First-principles data

formula  space group  case  theory  remark  result
Al7AsSb6  I-4m2  -  PBEsol  -  CBM effective mass 0.19 m_e
AlB2-type chromium diboride  -  +1.5% biaxial strain parallel to (0001)  r2SCAN  doubtful  min. optical phonon freq. at Γ (imag. as negative) 408.6 cm-1
Ga2Ru4MnMg  No. 123  -  LDA  -  electronic density of states near the Fermi level (within about 0.2 eV) 0.866 states/eV per atom; spin polarisation in the vicinity of the Fermi level 13.21 %; highest spin moment of any atom 2.298 μB; MAE per atom (> 0 for easy axis) 0.019 meV/atom; magnetocrystalline anisotropy energy per unit volume (positive values favor an easy axis) 0.236 MJ/m³; M_orb for the most magnetic atomic species 0.040 μB
In4GaP4As  R3m  -  PET-MAD-S 1.6 (machine-learned potential)  -  volume per atom 25.1 Å³ per atom
α-stannous selenide  No. 62  +1.12% [010]/[001] shear strain  vdW-DF2  -  CBM effective mass 0.22 m_e
ZrTiSe4  P2/m  -2% biaxial strain in the (001) plane  LDA  -  electronic density of states near the Fermi level (within about 0.2 eV) 0.244 states/eV per atom; E_strain 5.565 meV/atom; average in-plane stress (σxx + σyy)/2 (tensile > 0) -2.102 GPa
C8H8Br4  No. 14  under 1.5 GPa pressure  PET-OMat-S+D3(BJ) (machine-learned potential)  -  min. optical phonon freq. at Γ (imag. as negative) 29.12 cm-1
Cr2MoC  No. 63  -0.75% [100] uniaxial strain  TM  -  computed energy band gap 0.00 eV
Hf4Cr3C2N5  R3m  -  SevenNet-0 (machine-learned potential)  -  min. optical phonon freq. at Γ (imag. as negative) -50.71 cm-1
Mo6TaZr  No. 38  -  PBEsol  -  volume per atom 16.1 Å³ per atom
CuMgSb2  No. 129  -  PBEsol  -  volume per atom 21.0 Å³ per atom
Rb2CsNbO4  Aem2  -  MACE-MPA-0 (machine-learned potential)  -  Γ-point frequency of the computational cell's topmost phonon branch 750.7 cm-1; E − E(I-42m ordering) 12.68 meV/atom
C13H16Ru  No. 2  under 6 GPa pressure  r²SCAN+D3(BJ)  -  longest Ru–X distance (X = first-shell neighbor) 2.229 angstrom; volumetric strain -18.78 %
TiP2O6F2  No. 147  -  CAM-B3LYP  -  computed direct band gap 7.913 eV
CrMn2Fe  Fm-3m  -  PET-OMat-S (machine-learned potential)  without LO-TO splitting  highest-frequency Γ mode without LO–TO splitting 270 cm-1
NbHfSr2Se6  No. 123  -  HSE06  -  computed energy band gap 0.00 eV